Relaxed structures from a DFT study of a Si vacancy near the interface of HfO2/SiO2 on Si(110)

They can include metastable forms and reference structures, such as a clean host or a free molecule. Learned potentials proposed many of the starting structures, and made any amorphous part.

A periodic cell (H8Hf68O260Si243, charge +2), relaxed in HSE06:
579
Lattice="10.8885 11.549 0 -10.8885 11.549 0 -0.6497 0.8591 35.8661" pbc="T T T"
Si 2.382 5.845 0.203
Si 2.392 17.379 0.209
Si -2.875 5.991 0.322
Si 1.16 7.901 0.343
Si -4.194 7.96 0.321
Si 6.715 7.956 0.296
Si -8.338 9.838 0.294
Si 2.535 9.849 0.254
Si -2.87 17.529 0.34
Si -3.008 10.029 0.374
Si 7.903 10.024 0.357
Si -4.132 15.497 0.408
Si 6.771 15.496 0.399
Si 1.172 19.434 0.355
Si -8.31 13.671 0.522
Si 2.587 13.668 0.494
Si 1.102 3.929 0.59
Si -9.645 11.745 0.642
Si 1.225 11.758 0.582
Si -4.406 11.923 0.573
Si 6.501 11.917 0.552
Si -2.791 13.581 0.564
Si 8.115 13.579 0.566
Si 1.102 15.467 0.578
Si 3.913 5.943 2.111
Si 3.919 17.485 2.126
Si -5.598 7.884 2.246
Si 5.298 7.886 2.208
Si 3.88 9.778 2.234
Si -1.556 5.961 2.319
Si -0.183 7.904 2.312
Si -7.013 9.777 2.295
Si -1.58 9.84 2.304
Si -5.559 15.59 2.317
Si 5.351 15.593 2.316
Si -1.554 17.508 2.329
Si -0.164 19.446 2.33
Si -1.549 21.388 2.291
Si 5.174 11.732 2.424
Si 3.927 13.705 2.407
Si -1.442 2.071 2.472
Si -0.198 4.035 2.502
Si -5.722 11.734 2.467
Si -0.131 11.699 2.476
Si -1.464 13.622 2.466
Si -6.982 13.699 2.455
Si -0.203 15.579 2.486
Si -0.106 0.147 2.557
Si 2.573 5.964 4.138
Si -4.286 7.867 4.22
Si 1.175 7.873 4.233
Si 6.613 7.872 4.181
Si -2.916 9.786 4.248
Si 2.56 9.772 4.213
Si 7.997 9.787 4.224
Si 2.583 17.505 4.156
Si -2.89 5.971 4.257
Si -8.325 9.769 4.289
Si -4.277 11.706 4.327
Si 1.237 11.709 4.328
Si 6.637 11.708 4.262
Si -2.928 13.637 4.299
Si 7.984 13.637 4.299
Si 2.534 13.682 4.295
Si -4.25 15.589 4.263
Si 1.195 15.609 4.344
Si 6.659 15.592 4.269
Si -2.898 17.517 4.254
Si 1.188 19.414 4.263
Si 1.197 4.064 4.368
Si -8.36 13.675 4.367
Si -9.653 11.703 4.451
Si 3.901 5.948 6.106
Si 5.264 7.862 6.103
Si 3.928 9.791 6.141
Si 3.905 17.492 6.137
Si -1.524 2.091 6.223
Si -1.545 5.962 6.194
Si -5.621 7.856 6.162
Si -0.168 7.869 6.171
Si -6.978 9.775 6.244
Si -1.551 9.784 6.173
Si -0.186 11.714 6.179
Si 5.276 11.725 6.165
Si -1.548 13.641 6.213
Si 3.929 13.66 6.179
Si -5.633 15.571 6.164
Si -0.189 15.582 6.249
Si 5.287 15.581 6.177
Si -1.537 17.511 6.178
Si -0.153 19.413 6.202
Si -1.532 21.33 6.163
Si -0.182 4.032 6.279
Si -5.633 11.707 6.262
Si 10.715 11.706 6.34
Si -6.983 13.636 6.277
Si 6.591 7.858 8.027
Si 7.951 9.774 8.043
Si 1.212 11.721 8.04
Si -2.897 5.949 8.119
Si 2.553 5.923 8.063
Si -4.312 7.866 8.107
Si 1.224 7.872 8.064
Si -2.938 9.776 8.095
Si 2.566 9.8 8.071
Si 6.633 11.731 8.079
Si -2.922 13.638 8.14
Si 8.02 13.647 8.146
Si 2.559 13.657 8.089
Si -4.255 15.577 8.055
Si 6.647 15.565 8.103
Si -2.911 17.51 8.075
Si 2.563 17.474 8.103
Si 1.2 19.402 8.141
Si 1.211 3.999 8.193
Si -8.342 9.785 8.202
Si -4.29 11.705 8.203
Si -8.35 13.605 8.224
Si 1.186 15.566 8.162
Si -9.715 11.68 8.303
Si 5.188 7.846 9.907
Si -0.204 11.7 9.878
Si -1.419 5.918 9.964
Si 3.879 5.904 10.013
Si -5.727 7.897 10.018
Si -0.14 7.879 9.963
Si -1.525 9.772 9.96
Si 3.89 9.81 10.031
Si 5.25 11.735 9.972
Si -1.514 13.635 10.029
Si 3.881 13.667 10.032
Si -5.601 15.545 9.967
Si 5.316 15.541 10.037
Si -1.533 17.485 9.975
Si -0.179 19.413 10.048
Si -1.594 21.3 9.96
Si -1.465 2.074 10.066
Si -6.954 13.621 10.137
Si -0.19 15.581 10.087
Si 3.912 17.441 10.058
Si -0.072 3.982 10.169
Si -7.121 9.842 10.245
Si -5.633 11.671 10.188
Si -0.237 23.193 10.228
Si -4.179 7.822 11.747
Si 6.597 7.77 11.733
Si -2.799 5.948 11.806
Si 7.883 9.707 11.821
Si 1.115 11.741 11.753
Si 6.648 11.727 11.838
Si -4.172 15.459 11.827
Si 6.868 15.514 11.837
Si -2.918 17.438 11.842
Si 1.2 7.942 11.877
Si -2.789 9.72 11.938
Si 2.362 13.712 11.859
Si 2.549 6.077 11.983
Si 2.517 9.869 11.977
Si -4.138 11.646 12.042
Si 8.116 13.543 11.983
Si -2.81 13.565 11.994
Si 2.54 17.449 11.995
Si 1.224 19.363 11.968
Si 1.013 15.6 12.121
Si 1.199 4.136 12.227
Si -8.576 9.924 12.274
Si -7.765 14.24 12.285
Si 0.158 22.723 12.581
Si -5.919 15.508 13.319
Si 5.378 15.576 13.539
Si -1.435 21.096 13.528
O -0.057 0.993 13.605
Si -5.497 7.863 13.624
Si 5.164 11.96 13.6
Si 3.825 13.844 13.609
Si 5.415 8.024 13.686
Si 4.097 9.914 13.747
Si -0.14 11.705 13.695
Si -1.606 6.011 13.794
Si 4.051 6.054 13.803
Si -0.064 7.788 13.82
Si -1.722 17.426 13.834
Si 4.062 17.457 13.793
Si -0.188 19.176 13.785
Si -6.82 9.729 13.886
Si -1.378 9.685 13.86
Si -1.456 1.921 13.981
Si -0.376 4.066 14.125
Si -5.252 11.455 14.117
Si -1.662 13.455 14.067
Si -0.441 15.506 14.122
Si -8.539 13.259 14.28
O 1.207 11.852 14.677
H -5.739 12.74 14.675
O 6.508 8.452 14.836
H 5.897 12.219 14.842
H -2.559 6.141 14.928
O -4.47 8.244 14.867
O -5.773 15.065 14.926
H -2.675 17.623 14.96
O 3.298 14.282 15.139
O -2.022 21.134 15.084
O 0.896 7.792 15.182
O 5.641 15.454 15.203
O 0.607 19.333 15.249
O 3.421 5.488 15.253
O -2.199 9.474 15.294
O 8.561 12.938 15.28
O -2.736 13.095 15.319
O -8.239 14.441 15.341
O 3.515 16.971 15.292
O 3.886 9.741 15.377
O -6.947 9.36 15.504
O 0.24 4.315 15.643
O -4.26 10.936 15.579
O 0.288 15.751 15.597
O 0.822 21.914 15.553
Si -3.693 9.252 15.823
Si 7.418 9.351 15.828
Si -7.078 15.544 15.8
Si -9.304 11.753 15.925
Si 4.119 15.531 15.852
O 6.965 10.891 16.078
Si 1.219 11.525 16.246
O 0.429 10.12 16.384
Si 0.787 20.481 16.355
Si -3.372 12.191 16.5
Si 0.969 8.604 16.571
Si 7.8 12.202 16.565
O -7.948 11.394 16.731
Si -7.476 9.855 16.932
Si 3.458 9.954 16.895
O 2.667 11.37 16.926
O -10.227 12.589 16.914
O 0.428 12.671 17.003
Si -0.04 16.077 17.135
Si -0.163 4.47 17.187
O 7.331 8.578 17.227
O 2.46 8.699 17.184
O 2.163 20.415 17.215
O -3.882 8.794 17.32
O -1.335 17.042 17.305
O -1.535 5.313 17.353
O -4.472 12.919 17.431
O 6.732 13.096 17.433
O 4.069 15.437 17.434
O -6.898 15.465 17.368
O -2.316 11.469 17.456
O -0.345 20.409 17.505
O 8.932 11.716 17.603
O 0.009 7.964 17.664
O -0.438 3.055 17.899
O 1.219 16.783 17.858
O 1.014 5.221 17.995
O -0.449 14.769 17.987
O -6.432 9.892 18.144
O 4.558 9.993 18.077
Si 0.547 1.853 18.301
Si 0.444 13.496 18.374
O -3.872 5.984 18.544
O -3.761 17.54 18.467
Si -2.177 17.395 18.621
Si -2.293 5.782 18.677
O -8.92 13.841 18.942
O -1.938 7.378 19.047
Si -4.425 13.357 19.03
Si 6.564 13.427 19.035
O 1.886 13.874 19.002
O -1.815 18.968 19.045
Si -0.413 19.82 19.008
Hf -4.065 7.985 19.149
Hf -4.012 19.543 19.052
Si -0.419 7.997 19.203
O -3.651 14.741 19.179
O 7.343 14.789 19.335
Hf -7.251 15.274 19.312
Hf 3.638 15.326 19.347
Hf -1.811 11.12 19.39
Si 1.341 17.329 19.406
O 0.779 18.853 19.437
Hf 9.117 11.197 19.481
O -0.044 0.977 19.562
Si 1.199 5.512 19.597
O 4.797 7.951 19.578
Si 4.245 9.52 19.623
O -0.184 12.571 19.57
O -6.109 7.947 19.704
Si -6.665 9.516 19.719
O -5.913 13.601 19.69
O 5.044 13.67 19.663
O 2.906 17.244 19.749
O 2.783 5.564 19.815
O 7.701 9.679 19.792
O -0.514 9.458 19.881
O -3.169 9.636 19.862
O -3.626 12.191 19.865
O 7.264 12.209 19.904
O 0.513 6.941 19.987
O -1.94 16.583 19.992
O -0.541 21.075 20.016
O -1.923 5.064 20.076
O 2.751 9.838 20.083
O -8.15 9.84 20.188
O 0.533 4.305 20.436
O -5.866 16.39 20.363
O 0.538 16.372 20.396
O 5.014 16.344 20.538
Hf -3.899 16.123 20.601
O 5.235 10.14 20.733
O -5.613 10.183 20.726
Hf -3.899 4.575 20.755
O -4.181 18.307 20.894
O -4.167 6.759 20.976
Hf 1.629 12.959 21.025
Hf -9.286 13.033 21.052
O -7.888 14.515 21.091
O 2.992 14.499 21.082
Hf 4.494 6.668 21.344
O -1.832 11.317 21.418
Hf 4.508 18.23 21.442
O 9.015 11.325 21.519
Hf -3.935 10.835 21.6
Hf 6.921 10.78 21.567
O 3.21 12.037 21.763
O -7.737 12.057 21.795
Hf -0.801 4.629 21.907
O 3.08 7.975 21.945
O 0.741 11.19 21.909
Hf 4.601 13.682 21.942
Hf -0.801 16.501 21.89
O -10.182 11.216 21.997
Hf -6.304 13.663 21.969
O -4.52 14.65 21.953
O -1.317 18.846 22.035
O -1.329 7.55 22.073
Hf 2.511 9.998 22.109
O 6.412 14.626 22.061
O 3.114 19.554 22.053
Hf -0.862 9.519 22.204
Hf -8.413 10.029 22.187
Hf -0.901 20.949 22.193
O -2.899 16.614 22.445
O -2.787 5.073 22.505
O -3.05 20.716 22.466
O -3.091 9.279 22.583
O -5.246 12.024 22.608
O 5.688 12.046 22.595
O -1.46 2.862 22.69
O 3.427 5.591 22.73
O -1.374 14.645 22.671
O 1.006 2.176 22.807
Hf -3.12 7.178 22.782
O 1.04 13.689 22.754
O 3.428 17.159 22.805
Hf -3.196 18.667 22.755
O 0.512 5.568 22.919
O 0.971 8.816 22.936
O 0.929 20.32 22.922
O 5.605 7.422 23.026
O 0.6 17.114 23.032
O -5.247 7.426 23.096
Hf 10.149 12.413 23.241
Hf -0.782 12.546 23.179
Hf 1.787 6.988 23.4
Hf 1.82 18.553 23.488
O -2.699 12.686 23.621
Hf -3.297 14.605 23.648
O 3.798 10.02 23.728
O -7.126 14.453 23.687
O 3.772 14.46 23.674
O -7.091 10.041 23.778
O -1.123 10.604 23.841
Hf 7.576 14.428 23.772
O -1.122 22.007 23.845
O 8.254 12.512 23.934
O 5.993 16.222 24.448
O -4.898 16.274 24.393
Hf 4.965 11.68 24.541
Hf -6.866 16.412 24.488
Hf 4.032 16.393 24.534
Hf -5.986 8.512 24.626
Hf 4.901 8.495 24.595
O -4.579 10.137 24.631
O 6.307 10.129 24.558
Hf -5.876 11.715 24.583
O -2.554 6.742 24.728
Hf -8.961 13.84 24.731
Hf 1.901 13.87 24.692
O -2.541 18.308 24.705
O 3.349 7.112 24.764
O 6.054 13.415 24.808
O -4.815 13.461 24.762
O 3.371 18.678 24.858
O -10.652 12.66 24.997
O 0.148 12.797 24.96
O 2.105 4.275 25.235
O 3.119 12.349 25.205
O 0.71 6.771 25.32
O -7.715 12.343 25.257
O 2.11 15.835 25.259
Hf -2.6 10.441 25.421
Hf 8.295 10.564 25.414
O 0.711 18.386 25.376
O -2.921 15.118 25.589
O -2.933 3.511 25.65
O -1.129 9.176 25.926
Hf -3.735 5.446 26.007
O -5.01 7.083 26.001
Hf -3.723 17.021 25.982
O -5.024 18.651 25.956
O -1.175 20.784 26.006
Hf -1.059 7.293 26.083
Hf -1.079 18.906 26.111
O -2.019 12.009 26.366
O 8.938 12.024 26.491
O 3.907 5.421 26.618
O -6.35 9.238 26.599
O 4.503 9.228 26.551
O -5.571 11.812 26.637
O 5.215 11.794 26.596
Hf -4.405 13.92 26.697
O 3.905 16.961 26.657
Hf 1.778 5.663 26.784
O 1.589 13.603 26.846
Hf 6.439 13.892 26.754
Hf 1.762 17.231 26.808
O -9.265 13.6 26.877
Hf -0.113 12.088 26.99
O -3.485 9.776 27.092
O 7.341 9.881 27.05
Hf -10.95 12.064 27.067
O -6.447 14.112 27.195
O 4.413 14.108 27.217
O -2.274 6.11 27.294
O 1.705 10.85 27.328
O -2.301 17.709 27.303
Hf 4.459 7.34 27.434
O -9.125 10.833 27.384
Hf -7.602 12.356 27.412
Hf 3.229 12.356 27.376
O -4.647 15.85 27.356
O 6.238 15.819 27.41
Hf -6.422 7.342 27.46
O 0.173 4.678 27.569
O 2.446 7.546 27.573
O 0.144 16.239 27.563
O 2.456 19.089 27.618
Hf -5.136 10.2 27.924
Hf 5.689 10.219 27.89
O -0.126 7.426 27.953
O -0.125 18.981 27.982
Hf 1.106 9.047 28.243
Hf 1.133 20.593 28.292
O 2.497 4.547 28.448
O -0.452 13.318 28.415
Hf -6.452 15.731 28.418
Hf 4.399 15.742 28.43
O -0.387 1.763 28.492
O -0.514 10.463 28.457
O 6.841 13.1 28.486
O -4.021 13.273 28.497
O 2.456 16.091 28.462
O -0.463 22.016 28.524
Hf 1.065 3.054 28.703
Hf 1.019 14.598 28.675
O -5.547 8.51 28.946
O 5.324 8.515 28.906
Hf -1.104 5.677 28.972
O -6.567 11.437 29.007
O 4.253 11.432 28.978
Hf -1.128 17.234 28.974
O -5.967 17.62 29.004
O 4.903 17.617 29.031
O 2.603 13.374 29.239
O -8.232 13.373 29.256
O -2.86 11.321 29.599
O -2.612 4.615 29.71
O 8.088 11.277 29.722
O -2.642 16.179 29.723
Si -1.399 10.66 29.814
Si -3.562 12.744 29.936
Si -1.323 22.208 29.896
Si 7.314 12.675 29.964
O 0.216 4.356 30.132
O 1.714 8.948 30.054
O 0.182 15.881 30.122
O 1.759 20.508 30.095
O 4.658 14.832 30.33
O -6.22 14.85 30.336
O -1.718 9.21 30.352
O -1.564 20.749 30.448
O -1.164 6.775 30.615
Hf -5.539 7.225 30.649
Hf 5.362 7.236 30.613
Hf -6.772 12.685 30.592
Hf 4.08 12.679 30.563
O 8.31 13.738 30.631
O -2.53 13.751 30.637
O -1.176 18.293 30.64
O -0.512 11.514 30.853
O 6.005 12.431 30.87
O -4.844 12.484 30.875
O -0.42 23.07 30.913
O -3.667 19.177 30.991
Si -2.72 3.743 31.057
O -3.677 7.552 31.053
Si -2.716 15.302 31.071
Si -2.118 7.919 31.207
Si -2.101 19.463 31.23
O 3.968 8.384 31.342
O -6.895 8.397 31.412
Si 2.378 8.485 31.476
Si 2.401 20.051 31.525
O 0.448 2.34 31.656
Si 0.056 3.916 31.703
O 0.4 13.867 31.654
Si 0.045 15.453 31.7
Si -5.696 15.605 31.73
Si 5.182 15.594 31.722
O 4.815 17.138 31.702
O -6.03 17.158 31.694
O 1.77 7.055 31.929
O -4.1 15.444 31.88
O 6.783 15.468 31.857
O 1.786 18.617 31.956
O -1.5 4.088 32.09
O 3.271 11.799 32.117
Si -0.256 12.451 32.129
O -1.502 15.657 32.106
O -7.558 11.791 32.159
Si -11.07 12.477 32.172
O 1.996 9.523 32.638
O 1.105 16.214 32.65
O 1.093 4.675 32.676
O 2.002 21.096 32.678
O -1.893 8.32 32.76
O -1.941 19.809 32.803
O -6.457 14.691 32.86
O 4.443 14.669 32.852
O -1.628 12.652 32.958
O 9.331 12.688 32.988
Si 2.261 11.035 33.124
O 0.833 11.775 33.093
Si 1.273 6.208 33.199
Si -8.577 11.048 33.174
O -9.98 11.84 33.162
Si 1.287 17.738 33.203
O -0.196 6.613 33.707
O -0.18 18.144 33.711
Si -1.324 7.678 34.103
Si -1.318 19.188 34.129
O 2.255 6.414 34.495
Si -1.937 12.686 34.534
Si -6.533 14.626 34.488
Si 4.367 14.61 34.477
O 2.267 17.934 34.504
Si 8.97 12.683 34.553
O -8.133 10.927 34.746
O 2.714 10.935 34.693
O -2.491 6.905 34.913
O -2.731 11.324 34.94
O 8.148 11.323 34.901
H -5.756 8.778 35.005
O -0.643 8.826 35.02
H 5.171 8.78 34.967
O 5.047 13.241 35.033
O -2.745 14.026 34.974
O 8.168 14.032 34.978
O -8.069 14.63 34.995
O 2.825 14.614 34.965
O -5.769 15.969 35
O 5.128 15.951 35.001
O -2.457 18.394 34.955
O -0.639 20.349 35.037
O -5.862 13.255 35.055
H -0.507 4.605 35.332
O -0.515 12.775 35.255
H -0.497 16.15 35.312
O -0.54 1.171 35.352
